Q: What does HSE06 give for the silicon-carbon pair (Si_{C}–C_{i}) in 4H-silicon carbide (#186) (4H polytype, charge +1, spin 1/2, on the quasi-cubic site of C, about Cs symmetry, nucleus: Si with 4 C at 1.85 to 1.88 Å, 2.76 Å from the atom with the most spin, mean of 2 alike) (remark: this charge is never the stable one; the isotropic part lacks core polarization)?
A: The isotropic ²⁹Si hyperfine coupling a is -89.7 MHz and the axial ²⁹Si hyperfine coupling b (A∥ = a + 2b) is -8.57 MHz.

Task: estimate the HSE06 result for beryllium in an interstitial position in diamond cubic silicon (#227) (charge +1, spin 1/2, about D3d symmetry, nucleus: Si with 4 Si at 2.35 to 2.36 Å, 5.92 Å from the atom with the most spin, mean of 2 alike) (remark: rough, as it's sensitive to the k-mesh; the isotropic part lacks core polarization).
Answer: isotropic ²⁹Si hyperfine coupling a -5.75 MHz and axial ²⁹Si hyperfine coupling b (A∥ = a + 2b) -0.63 MHz